Calculated properties

The reaction Hf(MeCp)2Me(OMe) → Hf(MeCp)2(OMe)* + Me* (Hf(MeCp)2Me(OMe) = methoxo(methyl)bis(methylcyclopentadienyl)hafnium) on O-precovered Ru(0001) (θ = 0.25 ML, hcp hollows, 2×2 structure) (1.01 nm² cell) was studied in rev-vdW-DF2//r2SCAN+rVV10 (remark: r2SCAN+rVV10 missed its lab check on barriers; a lower path may exist; crowded by its periodic images), where its activation barrier (from the adsorbed state) equals 0.12 eV and its transition-state energy (relative to the separated reactants) equals -1.19 eV.
The reaction O-[C3H9Si]* + InMe3 → O-InMe2* + [C3H9Si]Me (InMe3 = trimethylindium) at a full inhibitor layer of (dimethylamino)trimethylsilane (bound by SiMe3(NMe2) + H* → SiC3H9* + C2H7N; 2.7 per nm²) on amorphous Al2O3 with 7.2 OH per nm² (1.11 nm² cell) was studied in optB88-vdW//r2SCAN+rVV10 (remark: not checked against measurements; one patch of a glass that a learned potential made; the slab has a lower form), where its transition-state energy (relative to the separated reactants) equals 1.15 eV, its activation barrier (from the adsorbed state) equals 1.98 eV, its reaction energy (from the separated reactants to the adsorbed products) equals -0.29 eV and its reaction energy (from the separated reactants to the separated products) equals 0.48 eV.
TiI4 adsorbed on a full inhibitor layer of aniline (bound by aniline → C6H6N* + ½ H2; 4.5 per nm²) on clean TiN (100) facet (1.78 nm² cell, gas at 10 Pa) was studied in transition-state theory on rev-vdW-DF2//r2SCAN+rVV10 (remark: not checked against measurements; with estimated vibrations), where its log10 of the equilibrium fractional coverage by the intact molecule, ignoring reactions (400 °C) equals -11.2.
Within transition-state theory on rev-vdW-DF2//r2SCAN+rVV10, the reaction [C6H5N]H* + Ru(EtCp)2 → [C6H5N]Ru(EtCp)* + EtCpH (Ru(EtCp)2 = bis(ethylcyclopentadienyl)ruthenium) at a full inhibitor layer of aniline (bound by aniline → C6H6N* + H*; 1.7 per nm²) on adsorbate-free amorphous HfO2 (1.19 nm² cell, gas at 10 Pa) (remark: not checked against measurements; crowded by its periodic images; one patch of a glass that a learned potential made; with estimated vibrations) is found to have a log10 of the net rate per site in s⁻¹, ignoring competing reactions (150 °C) of -29.4, a log10 of the net rate per site in s⁻¹, ignoring competing reactions (250 °C) of -23.9 and a log10 of the net rate per site in s⁻¹, ignoring competing reactions (350 °C) of -20.1.